formula; space group; system; method; remark; result
bare rutile-phase TiO₂(110) slab; -; ligand transfer O* + PCl3 → O-PCl2* + Cl*, which hands Cl to a top Ti atom (originally bonded to 5 O), 1.15 nm² surface cell; rev-vdW-DF2//r2SCAN+rVV10; "not checked against measurements; its electronic state is in doubt; other bonds change too; sensitive to the slab's thickness"; ΔE_rxn (separated reactants → product) -0.99 eV
amorphous In-Ga-Zn oxide (In:Ga:Zn = 5:1:6); -; "O atom (of a hydroxyl; neighbours In at 2.18 Å (which has 5 O), In at 2.22 Å (6 O), In at 2.55 Å (6 O); H at 0.971 Å; 0.97 Å from the defect) at interstitial H (charge +1; as a hydroxyl; nearest metals In at 2.6 Å, In at 2.7 Å, In at 2.7 Å, Zn at 2.9 Å and Ga at 2.9 Å)"; LAK with a full core hole on r2SCAN geometries; "such values missed their lab check; a learned potential made the glass; includes a lasting rearrangement of the glass"; "O K-edge absorption onset shift relative to the same atom without the defect 2.23 eV; O K-edge NEXAFS centroid shift referenced to the same atom without the defect 0.85 eV"
CaF2; Fm-3m; O on F's site next to O on F's site, in its lowest form at each charge; DFT-r2SCAN; not checked against measurements; "ε(2+/+) − E_v 1.25 eV; ∂(ε(+2/+1) − E_VBM)/∂P -45 meV/GPa; pressure coefficient of the (+2/+1) transition level relative to the conduction band, as depth below the CBM 113 meV/GPa"
amorphous GaZnO_x (Ga/Zn = 1/1); -; "O atom (neighbours Ga at 1.83 Å (which has 4 O), Zn at 1.92 Å (3 O), Zn at 1.92 Å (4 O); 2.86 Å from the defect) at an O vacancy (charge 0; the missing O was bonded to 1 Ga and 2 Zn; nearest metals Ga at 1.5 Å, Zn at 1.6 Å, Zn at 1.7 Å, Zn at 3.5 Å and Zn at 3.6 Å)"; HSE06 on r2SCAN geometries; "such values missed their lab check; a learned potential made the glass"; "¹⁷O quadrupolar coupling constant C_Q 5.61 MHz; EFG asymmetry parameter η 0.74"
addition channel of the gas-phase MoOCl₃ + SiH₂Cl₂ reaction leading to Mo(SiH₂ClO)Cl₄; -; -; PBE0-D3(BJ)//ωB97X-D3(BJ); not checked against measurements; enthalpy of reaction at 298 K -24.8 kJ mol⁻¹
partially F-substituted H–Si(111), one H per top Si atom before 7.8 H→F exchanges per nm²; -; one impact of a neutral 50 eV Ar atom, normal incidence, aim point 0.1 Å from the highest-lying Si, line–atom distances 0.10 Å (F, 1.6 Å above top) and 0.10 Å (Si, at top), 0 K slab, depth = distance below the highest host atom, negative when above; r2SCAN molecular dynamics; "the slab is thin for this impact; one trajectory, not a mean"; "depth of the projectile at t = 44.5 fs -2.12 angstrom; depth of the projectile at t = 69.6 fs -2.15 angstrom; depth of the projectile at t = 99.3 fs -2.30 angstrom; depth of the projectile at t = 136.9 fs -2.71 angstrom; depth of the projectile at t = 206.4 fs -3.74 angstrom; depth of the projectile at t = 241 fs -4.31 angstrom"
RhSi; Pnma, no. 62; vacancy-mediated migration of osmium, substitutional on the Rh site, paired with a Rh vacancy, b < a < c setting; PBEsol on r2SCAN geometries; not checked against measurements; E_b(solute–vacancy), with E_b > 0 for attraction 0.16 eV
CH₃OH* → CH₃O* + H* on acac-precovered Rh(111) (1.3 acac/nm²); -; 1.57 nm² cell, acac: acetylacetonate; optB88-vdW//rev-vdW-DF2; the same calculation in rev-vdW-DF2 missed its lab check on clean surfaces' barriers; "activation energy from the adsorbed reactant 0.97 eV; activation barrier for the back reaction starting from separately adsorbed products 0.94 eV"